Q: What does r²SCAN+rVV10 give for 1T-germanium diiodide?
A: The hole effective mass m$_h$* in the (001) plane is 1.0 m_0 and the m$_h$* (∥ c) is 1.2 m_0.

Task: estimate the r²SCAN+rVV10 result for PaSc$_3$K$_3$S$_8$ in R$\bar{3}$m.
Answer: hole effective mass m$_h$* in the (001) plane 14 m_0